[r2SCAN] SrCo₂Sn₈ [Cccm, No. 66]: g(E_F) = 0.45 per eV per atom
[r²SCAN+U+rVV10] Cu₂PuI₈ [C2/m, No. 12]: magnitude of the spin contribution to the plutonium magnetic moment in the presence of SOC = 4.19 μB
[r2SCAN] Mn2Pt9Al [P4/mmm]: m(Mn) = 4.06 μB
[r2SCAN] Sr₂Mg₂Ag [C2/c, No. 15]: shear modulus G = 11.2 GPa, Young's modulus = 29.4 GPa, Poisson ratio = 0.31, mass density = 3.45 g/cm3, bulk modulus B = 26.1 GPa, A_U = 0.95
[r2SCAN] Mg₃NiAl₃Si₂ [P-62m, No. 189]: bare intraband plasma frequency ħω_p = 4.40 eV, minimum unscreened plasma energy over polarizations = 3.68 eV, lowest plasmon frequency = 15.94 eV, solar absorptance at zero transmittance = 41 %, visible transmittance T_vis at a film thickness of 10 nm = 13 %, width of the hyperbolic region = 0.00 eV
[HSE06] RbLaPtO₃ [C2/m, No. 12]: computed minimum direct band gap = 2.81 eV, bandgap calculated with spin–orbit coupling (SOC) = 2.28 eV, computed direct band gap with SOC = 2.68 eV
[r2SCAN] BaIrZnAl₂ [P4/mmm, No. 123]: plasma frequency ω_p = 2.72 eV, root-mean-square Fermi velocity = 3.89 ×10⁵ m/s, product of resistivity and mean free path = 27.7 ×10⁻¹⁶ Ω m², min. plasma freq. = 2.61 eV, ħω_p (max) = 2.78 eV, resistivity × MFP along the best axis = 26.8 ×10⁻¹⁶ Ω m²
[r2SCAN] SrPtZn₂ [R3m, No. 160]: bare intraband plasma frequency ħω_p = 5.32 eV, minimum unscreened plasma energy over polarizations = 3.21 eV, lowest plasmon frequency = 10.68 eV, −ε_1/ε_2 at 633 nm = 1.2, solar absorptance at zero transmittance = 34 %, visible transmittance T_vis at a film thickness of 10 nm = 48 %
[r2SCAN] MnAs₂ [Pnnm, No. 58]: 44 component of the elastic stiffness tensor in Voigt notation = 38.1 GPa, 55 component of the elastic stiffness tensor in Voigt notation = 69.3 GPa, 66 component of the elastic stiffness tensor in Voigt notation = 66.9 GPa
[r2SCAN] Mg5InSn6 [Immm]: ε_2^inter(0.5 eV) = 127, ε_2^inter(0.75 eV) = 69, ε_2^inter(1 eV) = 35, ε_2^inter(1.25 eV) = 26, ε_2^inter(1.5 eV) = 19, ε_2^inter(2 eV) = 19
[r²SCAN+U] cobalt(III) fluoride [C2/c, No. 15]: shortest Co–F bond length = 1.86 Å
[r2SCAN] ScMnAl5 [P4/mmm]: R at λ = 450 nm = 56 %, R at λ = 550 nm = 52 %, R at λ = 633 nm = 55 %, R at λ = 650 nm = 56 %